First-principles data

3C-silicon carbide (space group F$\bar{4}$3m), Al$_{\mathrm{Si}}$ center, spin state with total moment 1 μB for defect charge 0 and 0 μB for defect charge -1
functional: hybrid DFT (HSE06)
ε(-/0) − E$_{v}$: 0.19 eV
E$_{c}$ − ε(-/0): 2.04 eV
measured: SiC (3C, F-43m): defect level above the valence band = 200 meV (for Al, acceptor, approximate value, Hall effect)